When CuCsO₂ in #63 is calculated with r2SCAN+rVV10, the theoretical band gap is 1.34 eV.

We ran r2SCAN+rVV10 on HgCs₃H₄F in #140 and found that its theoretical band gap is 3.85 eV.

When Tl₃AsTe₃ in #160 is calculated with r2SCAN+rVV10, the theoretical band gap is 0.00 eV.

When ZnK₂O₂ in #72 is calculated with GW (G₀W₀@r2SCAN), the theoretical band gap is 4.50 eV.